Computed values

Calculations on single-layer SnSe with the SnS-type structure (-4% equibiaxial strain, relaxation seeded with a polar structure) with r2SCAN+rVV10 (remark: not checked against measurements) yield a 2D stress along the armchair axis (positive if tensile) of -1.37 N/m and a 2D stress along the zigzag axis (positive if tensile) of -2.29 N/m.
With LDA, we obtain for single-layer GeS with the SnS-type structure (-4% equibiaxial strain, relaxation seeded with a polar structure) (remark: not checked against measurements) a 2D stress along the armchair axis (positive if tensile) of -3.42 N/m and a 2D stress along the zigzag axis (positive if tensile) of -4.62 N/m.
With r²SCAN, we obtain for single-layer GeSe with the SnS-type structure (under -2% uniaxial strain along the armchair direction, zigzag lattice constant fixed, relaxed from a polar initial structure) (remark: not checked against measurements) a 2D stress along the armchair axis (positive if tensile) of -0.32 N/m and a 2D stress along the zigzag axis (positive if tensile) of -0.40 N/m.
Calculations on a one-monolayer-thick SnS nanosheet adopting the SnS structure type (under +2% uniaxial strain along the armchair direction, zigzag lattice constant fixed, relaxed from a polar initial structure) with PBEsol (remark: not checked against measurements) yield a 2D stress along the armchair axis (positive if tensile) of 0.49 N/m and a 2D stress along the zigzag axis (positive if tensile) of 0.39 N/m.
Calculations on single-layer SnTe with the SnS-type structure (ε_zigzag = +4%, armchair axis fixed, relaxed from a polar configuration) with LDA (remark: not checked against measurements; the polar form is unstable; another form is lower than the polar one) yield a 2D stress along the armchair axis (positive if tensile) of 0.94 N/m and a 2D stress along the zigzag axis (positive if tensile) of 1.84 N/m.